First-principles data

Formula	System	Method	Remark	Core-level Ru 3d5/2 binding-energy shift (relative to the substrate's own line) [eV]	Initial-state part of the Ru 3d5/2 shift (relative to the substrate's own line) [eV]	Final-state (screening) part of the Ru 3d5/2 shift (relative to the substrate's own line) [eV]
clean RuAl(110) surface	surface Ru atom (bonded to 6 Al and 4 Ru, and to S of the adsorbate; 0.1 Å above the adsorbate-free surface's top heavy atom; one of 2 alike) beside intact adsorbed SO2, surface coverage 1.00 nm⁻²	r²SCAN ΔSCF on r²SCAN+rVV10 geometries	its lab check passed, but had no case like this	0.19	0.21	-0.02